Simulation summary

- Sr2PdPt2 (Immm): r2SCAN wavelength of the dip in R(λ) 550 nm, minimum reflectance of the dip 40 %
- HgVSbCl6 (P312): r2SCAN+U+rVV10 magnetization M 0.22 μB per atom